First-principles data

Within transition-state theory with Eckart tunneling on PBE0-D3(BJ)//ωB97X-D3(BJ), the gas-phase ligand exchange Ir(acac)(CO)2 + AlI3 → IrI(CO)2 + Al(acac)I2 (acac: acetylacetonate) (remark: not checked against measurements; in ωB97M-V at 300 °C it's limited by collisions, so only an upper bound; one step's saddle wasn't found in DFT; overstated, as the saddle lies below the reactants) is found to have a log10 of the high-pressure-limit rate constant (cm³ molecule⁻¹ s⁻¹) at 100 °C of -9.8, a log10 of the high-pressure-limit rate constant (cm³ molecule⁻¹ s⁻¹) at 200 °C of -9.7, a log10 of the high-pressure-limit rate constant (cm³ molecule⁻¹ s⁻¹) at 300 °C of -9.7 and a log10 of the high-pressure-limit rate constant (cm³ molecule⁻¹ s⁻¹) at 400 °C of -10.1.
the gas-phase dissociative electron attachment e⁻ + RuCl2(CO)2 → RuCl(CO)2 + Cl⁻ was studied in CCSD(T)//ωB97X-D3(BJ) (remark: not checked against measurements), where its thermodynamic threshold energy at 0 K equals -0.70 eV.
the electron-attachment-induced fragmentation of vapor-phase PtCl4 into PtCl3⁻ and neutral Cl was studied in B2GP-PLYP-D3(BJ)//ωB97X-D3(BJ) (remark: not checked against measurements), where its thermodynamic threshold energy at 0 K equals -2.20 eV.
the gas-phase reaction Fe(mmp)2 → Fe(mmp) + mmp (mmp: 1-methoxy-2-methyl-2-propoxo) was studied in r2SCAN-D4//PBE0-D3(BJ) (remark: not checked against measurements), where its bond dissociation enthalpy at 298 K equals 426.1 kJ mol⁻¹.
the reaction BOCl2(g) → BOCl(g) + Cl(g) was studied in B2GP-PLYP-D3(BJ)//ωB97X-D3(BJ) (remark: not checked against measurements), where its bond dissociation energy at 0 K equals 0.94 eV.
Within a collision-limit estimate on r2SCAN-D4//PBE0-D3(BJ), the gas-phase reaction TaEtF4 → TaEtF3 + F (remark: not checked against measurements) is found to have a log₁₀ of the upper-bound high-pressure-limit rate coefficient in s⁻¹ at 200 °C of -48.3, a log₁₀ of the upper-bound high-pressure-limit rate coefficient in s⁻¹ at 300 °C of -36.8 and a log₁₀ of the upper-bound high-pressure-limit rate coefficient in s⁻¹ at 400 °C of -28.7.
The reaction 1/2 O2(g) → O(surface) on TiN(100) surface carrying 1.4 adsorbed oxygen atoms per nm², with no adsorbates beforehand (periodic surface cell, 0.71 nm² in area) was studied in rev-vdW-DF2//r2SCAN+rVV10 (remark: not checked against measurements; a rebuilt layer, which a real surface needn't reach), where its ΔEr averaged over coverage from 0 to this value equals -3.02 eV.
Within r2SCAN+rVV10 on rescaled rev-vdW-DF2 geometries, substitutional Sb on one Al site 5.4 Å below the Al-terminated Al3Ti(110) surface (remark: the same calculation in rev-vdW-DF2 missed its lab check on pure metals) is found to have a substitution energy E_sub with SbH3 gas minus 3/2 H2 as the Sb reservoir and solid Al as the Al reservoir of -1.06 eV.
SiCl3OH(a) → SiCl3(a) + OH(a) at the Si-terminated Mo3Si(110) surface was studied in r2SCAN+rVV10//rev-vdW-DF2 (remark: not checked against measurements), where its ΔE_rxn (species adsorbed separately) equals -0.44 eV.
Within r2SCAN+rVV10 on rescaled PBEsol geometries, the alternating A- and B-type close-packed steps on the (0001) surface of Ru (P63/mmc) (non-reconstructed (0 1 -1 12) vicinal with single-height steps separating terraces of width 14.0 Å, per-step average over the alternating pair) (remark: such dipoles came out smaller than the few measured ones) is found to have a step-edge dipole p_step per unit cell along the step (positive if the work function drops) of 0.202 D.
Within r2SCAN-D4//ωB97X-D3(BJ), the gas-phase dissociation P(NMe2)3 → P(NMe2)2 + NMe2 (remark: not checked against measurements) is found to have a bond dissociation energy at 0 K of 2.59 eV.
Tricarbonyl(trimethylenemethane)ruthenium adsorbed on amorphous WO3 with 4.1 OH per nm² (a model of tungsten's native oxide) (1.46 nm² cell) was studied in transition-state theory on ωB97M-V//r2SCAN+rVV10 (remark: not checked against measurements; one patch of a glass that a learned potential made), where its Arrhenius Ea for molecular desorption at 250 °C equals 0.63 eV, its common logarithm of k_des in s⁻¹ for the molecularly adsorbed species leaving intact at 150 °C equals 9.7, its common logarithm of k_des in s⁻¹ for the molecularly adsorbed species leaving intact at 250 °C equals 11.1, its common logarithm of k_des in s⁻¹ for the molecularly adsorbed species leaving intact at 350 °C equals 12.1 and its common logarithm of k_des in s⁻¹ for the molecularly adsorbed species leaving intact at 450 °C equals 12.7.
An In atom (bonded to 5 O; 3.42 Å from the defect) at an O vacancy (charge +2; the missing O was bonded to 3 In and 1 Ga; nearest metals In at 2.3 Å, In at 2.3 Å, Ga at 2.5 Å, In at 2.6 Å and In at 3.4 Å) in amorphous In-Ga-Zn oxide (In:Ga:Zn = 5:1:3) was studied in LAK on r2SCAN geometries (remark: such values missed their lab check, which had only other elements; a learned potential made the glass), where its C_Q(¹¹⁵In) equals -370 MHz.
Within transition-state theory on PBEsol, Cu_1 on Pd(110) (remark: the same calculation in r2SCAN+rVV10 missed its lab check on barriers) is found to have a surface-diffusion hop rate per path, lowest-barrier direction, 25 °C of 220000 s⁻¹, a surface-diffusion hop rate per path, lowest-barrier direction, 100 °C of 5.7e+06 s⁻¹, a surface-diffusion hop rate per path, lowest-barrier direction, 250 °C of 2.4e+08 s⁻¹ and a surface-diffusion hop rate per path, lowest-barrier direction, 400 °C of 1.9e+09 s⁻¹.
Within ωB97M-V//PBE0-D3(BJ), the gas-phase reaction MoO2H2 → MoO2H + H (remark: not checked against measurements) is found to have a bond dissociation enthalpy at 298 K of 294.9 kJ mol⁻¹, a reaction Gibbs free energy at 298 K and 1 bar of 258 kJ mol⁻¹, a reaction Gibbs free energy at 500 K and 1 bar of 233 kJ mol⁻¹ and a reaction Gibbs free energy at 700 K and 1 bar of 206 kJ mol⁻¹.
Within r2SCAN meta-GGA, an O atom (bonded to 1 In and 3 Zn; 3.46 Å from the defect) at an O vacancy holding two H (charge 0; as two H on metals; the missing O was bonded to 2 In and 1 Ga; nearest metals Ga at 1.8 Å, In at 2.1 Å, Zn at 3.0 Å, In at 3.2 Å and Zn at 3.4 Å) in amorphous In-Ga-Zn-O (In:Ga:Zn = 5:1:6) (remark: such values missed their lab check; a learned potential made the glass; includes a lasting rearrangement of the glass) is found to have a ¹⁷O quadrupole coupling C_Q (eQV_zz/h) of 1.88 MHz and an electric field gradient asymmetry parameter of 0.89.
Within r2SCAN+rVV10, the 8-formula-unit anatase TiO2 cell containing 1 substitutional Ga_Ti and 1 interstitial H_i (most stable arrangement identified, P1 cell fully relaxed at 0 GPa, ideal anatase axis convention with a ≤ b) (remark: this method missed its lab check) is found to have a soft TO mode frequency for E ∥ a of 152 cm^-1, a soft-mode frequency ωs in the b direction of 149 cm^-1, a frequency of the soft mode polarized along c of 315 cm^-1, a soft-mode fraction of the ionic dielectric constant along a of 0.16, a Δε_soft/ε_ion along b of 0.18 and a Δε_soft/ε_ion along c of 0.20.
Within HSE06 on r2SCAN geometries, an O atom (bonded to 3 In at 2.04 to 2.11 Å) in low-density amorphous InGaZnO4 (5.24 g/cm³) (defect-free, melt-quenched sample 4) (remark: such values missed their lab check; a learned potential made the glass) is found to have a ¹⁷O quadrupole coupling C_Q (eQV_zz/h) of 5.44 MHz.
self-trapped holes (a peroxide at charge +2) in amorphous In-Ga-Zn oxide (In:Ga:Zn = 2:1:3) (on atoms within a few Å of an O site at the top of the valence band, originally bonded to Zn at 1.89 Å, Zn at 1.92 Å, Zn at 1.96 Å, In at 2.11 Å) was studied in HISS (remark: a learned potential made the glass; not checked against measurements, and a related check on crystals missed; one site in one model), where its charge-state transition level (2+/0) under the CBM equals 1.61 eV and its charge-state transition level (2+/0) referenced to the VBM equals 1.54 eV.
A substitutional Fe impurity (FeC) in C (Fd-3m) (neutral point defects, number density 1·10²⁰ cm⁻³) was studied in HSE06 (partly with r2SCAN force constants) + T-matrix and Boltzmann transport (remark: the same calculation in r2SCAN missed its lab check; from a small supercell, whose images affect the defect strongly), where its mean inverse phonon lifetime at 4 THz from defect-induced force-constant changes alone equals 0.14 ns⁻¹, its mean inverse phonon lifetime at 6 THz from defect-induced force-constant changes alone equals 0.75 ns⁻¹, its mean inverse phonon lifetime at 8 THz from defect-induced force-constant changes alone equals 2.5 ns⁻¹, its mean inverse phonon lifetime at 12 THz from defect-induced force-constant changes alone equals 20 ns⁻¹, its mean inverse phonon lifetime at 16 THz from defect-induced force-constant changes alone equals 180 ns⁻¹ and its mean inverse phonon lifetime at 24 THz from defect-induced force-constant changes alone equals 95 ns⁻¹.
Co substituting for Si at the coincidence interface of B20 CoSi(001) with TiN(001) (antisite defect on an Si site 1.3 Å off the interface plane, 1 antisite per 0.77 nm², 4:9 surface-cell ratio, 0° in-plane rotation, TiN under -2.4% and -2.4% strain) was studied in r2SCAN meta-GGA (remark: not checked against measurements; an idealized interface, with no sites tried inside the TiN; the host has moments that may be an artifact; the interface was relaxed in a higher electronic state), where its segregation energy relative to a substitutional site in bulk CoSi (negative = favorable segregation) equals -0.51 eV.
The initial uptake of MoO2Cl2 with no inhibitor on clean TiN(100) vs. a-HfO2 with 6.7 OH/nm² (gas-phase precursor at a pressure of 10 Pa) was studied in transition-state theory on r2SCAN+rVV10 (no better than guessing on published processes) (remark: this method missed its lab check on sticking probabilities; first steps on ideal surfaces, not a film's selectivity; one patch of a glass that a learned potential made; this approach missed its lab check on selectivity; uptake on TiN(100) may be too high), where its log10(rate on TiN(100) / rate on HfO2) at 250 °C equals 0.0, its log10(rate on TiN(100) / rate on HfO2) at 400 °C equals 0.0 and its log10(rate on TiN(100) / rate on HfO2) at 550 °C equals 0.0.
Within detailed balance with unit sticking on rev-vdW-DF2, CH2F2 adsorbed on Ir(211) (remark: this method missed its lab check on binding energies) is found to have a log10 k_des (s⁻¹) at 200 °C of 12.5, a log10 k_des (s⁻¹) at 300 °C of 12.8 and a log10 k_des (s⁻¹) at 400 °C of 13.0.
Within r2SCAN+rVV10, atomic Br adsorbed on fluorinated monoclinic HfO2(-111), with 18.3 F per nm² (coverage 0.76 per nm²) (remark: the surface is metastable, as it has a lower form; a bond of the surface opens) is found to have a net Bader charge of the adsorbate of 0.04 e, an adsorption-induced change in vacuum level, ΔE_vac of -0.06 eV and an absolute Hirshfeld spin moment of the adsorbate of 0.88 μB.
Within ωB97X-D3(BJ), the vapor-phase oxidative addition of NH3 at the metal center of Ru(dmbd)(CO)2 leading to RuH(dmbd)(NH2)(CO)2 (dmbd: 2,3-dimethylbutadiene) is found to have a ΔS‡(298 K, 1 bar) relative to separated reactants on the singlet surface of -161.6 J/(mol K) and a change in zero-point energy on going from the free reactants to the singlet transition state of -2.3 kJ mol⁻¹.
Within r2SCAN meta-GGA, TiSi2 (Fddd) (C54 cell with b < a < c, fully relaxed shear deformation in the (001)[100] slip system) (remark: this method missed its lab check) is found to have an ideal shear strength (first maximum of the true stress) of 16.3 GPa and an ideal-strength-to-shear-modulus ratio of 0.207.
Within GGA-PBEsol, P21/c Hf0.5Zr0.5O2 with 12.5% of the cations replaced by Gd, charge-balanced by O vacancies at 3.12% site concentration (on a (001) polar-phase template at +2% epitaxial strain, in its own energetically favored orientation, one Hf14Zr14Gd4O62 quasirandom configuration) (remark: not checked against measurements; 4f levels left out) is found to have a calculated band-gap energy (counting any defect levels) of 3.63 eV.
the gas-phase ion-pair formation e⁻ + Rh(Me-amd)(CO) → Rh(CO)⁺ + Me-amd⁻ + e⁻ (Me-amd: N,N'-dimethylacetamidinato) was studied in B2GP-PLYP-D3(BJ)//ωB97X-D3(BJ) (remark: not checked against measurements), where its thermodynamic threshold energy at 0 K equals 9.57 eV.
Within ωB97M-V//ωB97X-D3(BJ), the gas-phase dissociative ionization e⁻ + ZnMe(OiPr) → Zn(OiPr) + CH3⁺ + 2 e⁻ (remark: not checked against measurements) is found to have a thermodynamic threshold energy at 0 K of 12.98 eV.
Within rev-vdW-DF2, the reaction Al(N(CH3)2)(iPr-amd)* → Al(N(CH3)2)* + iPr-amd* on Al/Ni-terminated NiAl(110) (iPr-amd: N,N'-diisopropylacetamidinate) (remark: this method puts whole depositions too far uphill) is found to have a ΔE_rxn (species adsorbed separately) of 0.99 eV.
a free-standing (-111) slab of monoclinic (P21/c) Hf0.5Zr0.5O2 with 5 cation layers (alternating Hf and Zr planes, 1 HCl adsorbed per 44 Å² cell on each surface) was studied in r2SCAN+rVV10 (remark: not checked against measurements), where its CN_eff (cation layer 1 from the surface, two-face average) equals 6.3, its CN_eff (cation layer 2 from the surface, two-face average) equals 6.8 and its CN_eff (cation layer 3 from the surface, two-face average) equals 6.7.
Within GGA-PBEsol, the (31-42) twin boundary in hcp Os (remark: not checked against measurements) is found to have a work of separation per unit area of 5.94 J/m².